* gaseous Co(CO)2(NO)(N2), name: dicarbonyl(dinitrogen)(nitrosyl)cobalt: ωB97X-D3(BJ) Hirshfeld atomic charge of Co 0.03 e, stockholder (Hirshfeld) charge on each carbon monoxide ligand 0.01 e, Hirshfeld charge on the nitrosyl ligand -0.14 e, Hirshfeld charge on the dinitrogen ligand 0.09 e